First-principles data

When GeSb2Se2Te2 [Imm2] is calculated with rev-vdW-DF2, the volume per atom is 30.8 Å^3/atom.